DFT results

Calculations on Mg4SSeTe2 in P3m1 with mBJ yield a m$_e$* of 0.31 m₀.
With DFT-PBEsol, we obtain for cubic lithium bismuthide (Li$_3$Bi) in Fm$\bar{3}$m (at p = 2 GPa) a lattice parameter a of 6.515 Å, a volumetric mass density of 5.519 g/cm^3, a mean nearest-neighbour distance of 2.821 Å and an average of the 8 shortest interatomic distances from the Li site of 2.821 Å. Experimentally, Li3Bi (Fe3Si type, Fm-3m) at ambient pressure has a = 6.722 Å. Experimentally, Li3Bi (cubic, Fm-3m) at ambient pressure has a density of 4.98 g/cm³.